Simulation summary

compound & symmetry & functional & refraction index & optical birefringence \\
\hline
DyNaO6Ti2 & No. 11 & r²SCAN, of the electrons alone, at long wavelengths & 2.382 & 0.159 \\